DFT results

[HSE06] tetragonal CoPt3 (space group #139), (100) facet, t_film = 7.6 Å: work function = 5.12 eV
[r2SCAN] tetragonal Ba2SrMg (space group #99), (110) facet, t_film = 6.0 Å: work function = 2.40 eV
[HSE06] TaIrZn2 (space group F-43m), (110) surface, 6.5 Å film: work function = 4.60 eV
[PBEsol] Sr3MnN3 (space group P63/m), (0001) surface, 5.2 Å film: work function = 2.52 eV
[GAM] rhombohedral Au2AgZn4 (space group #166), (0001) facet, t_film = 13.8 Å: work function = 4.02 eV
[r2SCAN] rhombohedral AgCuNiSn (space group #166), (10-10) facet, t_film = 5.0 Å: work function = 4.42 eV
[r2SCAN] hexagonal Zr2Fe3Si (space group #194), (10-10) facet, t_film = 8.5 Å: work function = 3.87 eV
[LDA] Sc3AsS2 (space group P-3m1), (10-10) surface, 6.4 Å film: work function = 3.83 eV